DFT results

At the r2SCAN level, sodium lithium technetium oxide (NaLiTcO4) (Cmcm) shows a theoretical Eg of 0.57 eV.